First-principles data

According to r²SCAN+U, TaVMoO<sub>6</sub> (P-31c) has a mean Bader charge (Ta) of 2.99 e, a mean Bader charge (V) of 1.97 e, a mean Bader charge (Mo) of 2.42 e and a mean Bader charge (O) of -1.23 e.
According to r2SCAN, Y<sub>5</sub>Ru<sub>2</sub>Zn (I4/mcm) has a mean Bader charge (Y) of 1.34 e, a mean Bader charge (Ru) of -2.39 e and a mean Bader charge (Zn) of -1.90 e.
At the r2SCAN level, FrTl(SeO<sub>4</sub>)<sub>2</sub> (R-3) shows a mean Bader charge (Fr) of 0.94 e, a mean Bader charge (Tl) of 1.83 e, a mean Bader charge (Se) of 2.96 e and a mean Bader charge (O) of -1.09 e.
At the r2SCAN level, beta-quartz BeF<sub>2</sub> shows a mean Bader charge (Be) of 1.79 e and a mean Bader charge (F) of -0.90 e.
According to r2SCAN, Sr<sub>5</sub>Mg<sub>19</sub>Si<sub>12</sub> (P-62m) has a mean Bader charge (Sr) of 1.37 e, a mean Bader charge (Mg) of 1.52 e and a mean Bader charge (Si) of -2.98 e.
According to r2SCAN, ZnGeO3 (C2/c) has a mean Bader charge (Zn) of 1.41 e, a mean Bader charge (Ge) of 2.45 e and a mean Bader charge (O) of -1.29 e.
At the r²SCAN+rVV10 level, Rb2PtI2Cl4 (I4/mmm) shows a mean Bader charge (Rb) of 0.87 e, a mean Bader charge (Pt) of 0.75 e, a mean Bader charge (I) of -0.23 e and a mean Bader charge (Cl) of -0.51 e.
At the r2SCAN level, Hf6Al6N (Fd-3m) shows a mean Bader charge (Hf) of 0.99 e, a mean Bader charge (Al) of -0.67 e and a mean Bader charge (N) of -1.94 e.
According to r2SCAN, Sc<sub>4</sub>BiS<sub>2</sub> (Cmcm) has a mean Bader charge (Sc) of 1.35 e, a mean Bader charge (Bi) of -1.83 e and a mean Bader charge (S) of -1.80 e.
According to r²SCAN+rVV10, Rb2MgPu2Se6 (C2/m) has a mean Bader charge (Rb) of 0.81 e, a mean Bader charge (Mg) of 1.69 e, a mean Bader charge (Pu) of 1.84 e and a mean Bader charge (Se) of -1.17 e.
According to r2SCAN, Ca3MgRh8 (R3m) has a mean Bader charge (Ca) of 1.34 e, a mean Bader charge (Mg) of 1.60 e and a mean Bader charge (Rh) of -0.70 e.
According to r2SCAN, LaYMg<sub>2</sub> (P4/mmm) has a mean Bader charge (La) of 0.65 e, a mean Bader charge (Y) of 0.93 e and a mean Bader charge (Mg) of -0.79 e.